Crystal	Symmetry	Case	Functional	Remark	E_vac − E_CBM [eV]	expt.
zinc blende InSb	F-43m	(110) surface, 7.0 Å thick film	PBE	-	4.27	electron affinity 4.59 eV (single crystal, (110) face, photoelectric threshold minus gap)
cassiterite (SnO2)	-	(001) surface, 6.4 Å thick film	PBEsol	-	6.05	SnO2 (P42/mnm): electron affinity 4.8 eV
orthorhombic cesium iodide (CsI3)	Pnma	(001) surface, 15.1 Å thick film	HSE06@PBE	-	3.82	-
orthorhombic sodium cadmium chloride (Na2CdCl4)	Pbam	(010) surface, 5.9 Å thick film	BLYP	-	3.18	-
monoclinic scandium copper indium oxide (ScCu2InO4)	C2/m	(010) surface, 6.5 Å thick film	PBEsol	-	3.73	-
zinc blende SiGe	-	(110) surface, H-terminated 6.0 Å slab	PBE	-	3.19	-
γ-CuI	F-43m	(110) surface, 10.6 Å thick film	PBE+D3(BJ)	-	3.12	CuI (F-43m): electron affinity 3 eV
HfVO4	-	(110) film, about 7 Å thick ({100} on the underlying tetragonal axes)	PBE	-	4.68	-
WSSe	-	neutral point defect v_S in a sheet, periodic cell with 36 atoms	PBEsol	doubtful	4.51	-
monoclinic manganese vanadium oxide (Mn2V2O7)	C2/m	(010) surface, 4.3 Å thick film	LDA	-	4.57	Mn2V2O7 (phase not stated): electron affinity 3.9 eV (film, n-type, undoped, UPS and optical gap)
PdSeO3	P21/m	sheet, 1 layer	LAK	-	3.99	-
wurtzite InAs	P63mc	(11-20) surface, 4.3 Å thick film	PBE	-	3.37	InAs (phase not stated): electron affinity 4.9 eV (vacuum-cleaved surface)
stishovite (SiO2)	P42/mnm	(100) surface, 4.2 Å thick film	HSE06@PBE	-	3.62	SiO2 (amorphous): electron affinity 0.9 eV (298 K)
rock salt CsBr	Fm-3m	(001) surface, 7.2 Å thick film	r²SCAN	-	0.85	-
β-Cu2P2O7	C2/m	(110) surface, 15.6 Å film	r²SCAN	-	6.21	-
NiSnO2	-	sheet	PBEsol	-	4.06	-
monoclinic barium selenide (BaSe2)	C2/c	(010) surface, 4.8 Å thick film	r²SCAN+D3(BJ)	-	3.84	-
rhombohedral GaAuPAs	R3m	(11-20) surface, 5.8 Å thick film	PBE	-	4.72	-
YbTe	Fm-3m	(001) surface, 6.2 Å film	HSE03	4f levels left out	2.83	-
rhombohedral GeSiC2	R3m	(11-20) surface, H-terminated 9.5 Å slab	BLYP+D3	-	2.12	-
orthorhombic yttrium scandium nitride (Y2Sc3N5)	Immm	(010) surface, 7.0 Å thick film	PBE	-	3.10	-
SnPtSe2S2	-	sheet	PBEsol	-	4.74	-
monoclinic scandium aluminum nitride (Sc3Al2N5)	C2/m	(100) surface, 17.6 Å thick film	PBEsol	-	3.22	-
monoclinic ZrO2	P21/c	(001) surface, 10.6 Å film	HSE06@PBE	-	2.55	ZrO2 (phase not stated): electron affinity 2.5 eV